Simulation summary

NbTa5N6 in Cm, monoclinic, neutral Ta monovacancy (site 4 of 4), 24-site supercell by GGA-PBEsol -> mean outward shift of the defect site's first shell of neighbours 0.107 Å, largest shift of a host atom 0.163 Å